First-principles data

Calculations on SiC (P-4m2) with GFN1-xTB (tight binding) yield a N(E) within ~0.2 eV of E_F of 0.349 states/eV per atom.
With vdW-DF, we obtain for Ru4CoNi3 (Imm2) a N(E) within ~0.2 eV of E_F of 1.173 states/eV per atom, a spin polarization around the Fermi energy of -4.41 % and a largest local spin magnetic moment μ_spin of 0.942 μB.
With r2SCAN, we obtain for Hf8NiPd (P4/mmm) (+2% uniaxial strain along [110]) a N(E) within ~0.2 eV of E_F of 0.917 states/eV per atom, a strain energy per atom of 2.700 meV per atom and a σ_uniaxial (tensile > 0) of 2.107 GPa.
With PBEsol, we obtain for CuZr (Cm) (under uniaxial strain of -4.5% in the [001] direction) a N(E) within ~0.2 eV of E_F of 0.972 states/eV per atom, a strain energy per atom of 2.328 meV per atom and a σ_uniaxial (tensile > 0) of -1.686 GPa.